DFT results

We ran r2SCAN ΔSCF on r2SCAN+rVV10 geometries on a surface In atom (bonded to 5 O; 1.4 Å below the adsorbate-free surface's top heavy atom) beside reacted HCl (split into Cl (on In) and H (on O)) on hydroxylated (111) surface of bixbyite-type In2O3 with a bridging OH coverage of 3.4 nm⁻² (coverage = 0.56/nm2) (remark: its lab check passed, but had no case like this; other products may be lower) and found that its In 3d5/2 BE shift from the substrate signal is 0.35 eV, its initial-state In 3d5/2 chemical shift referenced to the substrate signal is 0.29 eV and its final-state component of the In 3d5/2 CLS (referenced to the substrate line) is 0.06 eV.